{"formula": "gold antimonide Au2Sb", "sg": "P63/mmc, #194", "case": "(11-20) facet, 6.2 Å thick layer", "xc": "DFT-r2SCAN", "mean distance to the nearest neighbour [Å]": 2.711, "distance between the film's outermost nuclei [Å]": 4.399, "shortest distance between two atoms [Å]": 2.606}